DFT results

Calculations on tetragonal HfTi2AlB (space group P4/mmm) with PBEsol+DMFT yield a maximum PM-phase persistent d-shell moment of 0.151 Bohr magnetons, a max. d-shell μ_inst of 1.595 Bohr magnetons and a quasiparticle mass enhancement factor m*/m_b of 1.155.
With PBEsol, we obtain for rhombohedral CaGeIn4O8 (space group R3m) an E_form of -1.73 eV/atom.
Calculations on orthorhombic TaW2Ti (space group Imm2) with LDA yield a density of electronic states g(E) within roughly 0.4 eV on either side of the Fermi level of 0.923 states/eV per atom.
With PET-OMAD-S (machine-learned potential), we obtain for BiCuSeO (space group P4/nmm) (-0.75% biaxial strain in the (001) plane) a strain-induced change in total energy of 0.841 meV atom⁻¹ and an average in-plane stress (tensile positive) of -1.076 GPa.
With HSE06, we obtain for HfTaB4 (space group P6/mmm) a cell volume per atom of 9.4 Å3/atom.
With HSE06, we obtain for tetragonal Cr3FeAl4 (space group P4/mmm) (remark: not the ground state; doubtful) a cell volume per atom of 14.5 Å3/atom.
With LDA, we obtain for orthorhombic manganese(II) telluride (MnTe) (space group Cmc21) (+2.4% [100] uniaxial strain, lateral dimensions fixed) a net magnetic moment μ of 0.00 Bohr magnetons per atom.
Calculations on V3ZnC2 (space group P63/mmc) with HSE06 yield a frequency of the lowest Γ-point optical mode (negative values denote imaginary frequencies) of 74.63 1/cm.
With PET-OMAD-S (machine-learned potential), we obtain for delta′-dititanium nitride (biaxial ε_∥ = -3%, (100) plane) a frequency of the lowest Γ-point optical mode (negative values denote imaginary frequencies) of 217.4 1/cm.
With BEEF-vdW, we obtain for rhombohedral Cu2STe (space group R3m) a density of electronic states g(E) within roughly 0.2 eV on either side of the Fermi level of 0.800 states/eV per atom.
Calculations on orthorhombic Ta3V2 (space group Fmmm) with r²SCAN yield a density of electronic states g(E) within roughly 0.4 eV on either side of the Fermi level of 1.474 states/eV per atom.
With r²SCAN, we obtain for orthorhombic Mo4Pd (space group Fmmm) an E_form of 0.04 eV/atom.
Calculations on orthorhombic WMo5 (space group Cmmm) with HSE06 (remark: doubtful: it includes the strain energy of another functional's geometry) yield an E_form of 0.00 eV/atom.
Calculations on 15R-carborundum (-0.8% axial strain in the [11-20] direction) with HSE06 yield an a of 3.071 Å, a cell parameter along the c axis of 37.73 Å, a calculated density of 3.257 g/cc, a mean nearest-neighbour (NN) spacing of 1.875 Å, a shortest C nearest-neighbour distance of 1.874 Å and a longest C–neighbour distance in the first coordination sphere of 1.890 Å. Experimentally, unstrained SiC (15R, R3m) has a = 3.08, c = 37.801 Å and a density of 3.21 g/cm³.
With MACE-MPA-0 (machine-learned potential), we obtain for triclinic BaAl2SiSe6 (space group P1) (biaxial ε_∥ = -1.2%, (010) plane) a cell volume per atom of 27.2 Å3/atom.
With PBEsol, we obtain for cubic RuCuAl6 (space group Fm-3m) an incompressibility of 128 GPa.
With PBEsol, we obtain for orthorhombic Ta3CN2 (space group Ima2) an electrical resistivity at 300 K of 28.6 μΩ-cm.
With PBEsol, we obtain for cubic VFe3 (space group Pm-3m) (remark: doubtful) a frequency of the lowest Γ-point optical mode (negative values denote imaginary frequencies) of 217.8 1/cm.
With Stillinger-Weber (force field), we obtain for orthorhombic Hg5SeTe4 (space group Imm2) an incompressibility of 44 GPa.
With rVV10, we obtain for H2SeCl (space group P1) (at 8 GPa) an a of 3.517 Å, a b lattice parameter of 5.492 Å, a cell parameter along the c axis of 6.527 Å, a calculated density of 3.498 g/cc, a mean nearest-neighbour (NN) spacing of 1.424 Å and a shortest Cl nearest-neighbour distance of 1.356 Å.
With MACE-MPA-0 (machine-learned potential), we obtain for cubic Ba2LuAsO6 (space group Fm-3m) (remark: without LO-TO splitting) a highest Γ-point phonon frequency of 681 1/cm.
With HSE06, we obtain for rhombohedral CuAu2In4 (space group R-3m) (remark: without LO-TO splitting) a highest Γ-point phonon frequency of 200 1/cm.
Calculations on monoclinic Mg2Pb2PAs3 (space group C2) with MGGAC yield an electron band mass of 0.11 m_0.
Calculations on AsCrF6 (space group R-3) with PET-OMat-S (machine-learned potential) yield a cell volume per atom of 14.6 Å3/atom.
Calculations on cubic Mo3Co (space group Pm-3n) (at the lattice parameters of Mo3Al) with PBEsol yield a mean nearest-neighbour (NN) spacing of 2.533 Å and an avg. NN distance at the Co site (12 neighbors) of 2.750 Å.
Calculations on orthorhombic Ba2CuPtGe6 (space group Amm2) with rev-vdW-DF2 yield a theoretical band-gap energy of 0.00 eV.
Calculations on trigonal FeTaCSe2 (space group P3m1) with HSE06+D3(BJ) yield a cell volume per atom of 14.6 Å3/atom.
With HSEsol, we obtain for LaCu2Sn3 (space group P6/mmm) (remark: without LO-TO splitting) a highest Γ-point phonon frequency of 196 1/cm.
With r²SCAN, we obtain for cubic Ca2Sn (space group Fm-3m) (-2% uniaxial strain along [001]) a calculated density of 3.106 g/cc, a mean nearest-neighbour (NN) spacing of 3.257 Å, a shortest Ca nearest-neighbour distance of 3.257 Å, a longest Ca–neighbour distance in the first coordination sphere of 3.257 Å and a mean lateral strain ε_lat of 0.366 %. When unstrained Ca2Sn (Pnma) is measured, the density is 3.47 g/cm³ (single crystal, 273 K).
Calculations on Li2AlInSe4 (space group I-4) with HISS yield a frequency of the lowest Γ-point optical mode (negative values denote imaginary frequencies) of 75.29 1/cm.
Calculations on monoclinic Ni4AgSb (space group C2/m) with SOGGA11 yield an E_form of -0.02 eV/atom.
Calculations on tetragonal Sc2AuAg (space group P4/mmm) with MACE-MPA-0 (machine-learned potential) yield an E_form of -0.55 eV/atom.